NaMgAs (P4/nmm) by r²SCAN → highest polar longitudinal frequency 320 cm-1
HfZrGa (Fmmm), at 600 K by r²SCAN → cubic forces at classical thermal displacements percent of harmonic 19, four phonon percent of heat carrying phonons scattering 11, tunnelling percent of conductivity 3